DFT results

fully quasi-harmonic phonons in HSE06 (with r2SCAN's k-mesh correction) run on Fe2TiSi (space group Fm-3m) finished: directionally averaged coefficient of linear thermal expansion at room temperature from HSE06 within the full quasiharmonic approximation = 6.2 ×10⁻⁶ K⁻¹